r2SCAN+rVV10 predicts that monoclinic Gd₂BaCl₈ (C2/m) has a hole effective mass at 17° from [101̄] of 1.3 m_0, a hole effective mass along the b axis of 6.4 m_0 and a hole effective mass at 9° from [101] of 9.9 m_0.
r2SCAN+rVV10 shifted to the HSE06 gap gives rhombohedral Pu₃BiRb₄Se₈ (R3̄m) a n(E ⊥ c) at 589 nm of 2.56 and a n (E ∥ c, λ = 589 nm) of 2.25.